Computed values

We ran HISS on O vacancy with added Cl near the amorphous Al2O3/amorphous SiO2 interface (in the amorphous Al2O3, 0.6 Å away from interface 1) (remark: one site in one model; a metastable level in HSE06; includes a wider rearrangement of the stack; its depth differs with its charge; the same calculation in HSE06 missed its lab check) and found that its +1/0 trap level above the valence band edge of amorphous Al2O3 is 5.60 eV and its 0/-1 trap level above the valence band edge of amorphous Al2O3 is 3.89 eV.

We ran HSE06 on an O-vacancy defect near the Hf0.5Zr0.5O2(100) (orthorhombic)/Al2O3 (amorphous) interface (5.9 Å into orthorhombic Hf0.5Zr0.5O2 from interface 1, site bonded to 1 Hf + 2 Zr) (remark: one site in one model; a metastable level; this method missed its lab check) and found that its 0/-1 trap level above the valence band edge of amorphous Al2O3 is 4.88 eV, its separation between the amorphous Al2O3 conduction-band edge and the 0/-1 trap level, EC − Et is 0.56 eV, its E(-1/-2) − Ev, orthorhombic Hf0.5Zr0.5O2 is 4.97 eV, its (-1/-2) transition level below the conduction band minimum of orthorhombic Hf0.5Zr0.5O2 is 0.59 eV, its -1/-2 trap level above the valence band edge of amorphous Al2O3 is 4.76 eV and its separation between the amorphous Al2O3 conduction-band edge and the -1/-2 trap level, EC − Et is 0.68 eV.

When interstitial H near the interface of Al2O3 on cation-terminated In0.5Ga0.5As(001) (4.3 Å into the In0.5Ga0.5As from interface 1, the upper cation-terminated (001) face of In0.5Ga0.5As against Al2O3, bonded to 1 As at charge +1, bonded to 1 Ga at charge -1) is calculated with HSE06 (remark: one site in one model; one charge is only metastable; its depth differs with its charge; this method missed its lab check), the +1/-1 trap level above the valence band edge of amorphous Al2O3 is 3.11 eV and the separation between the amorphous Al2O3 conduction-band edge and the +1/-1 trap level, EC − Et is 2.32 eV.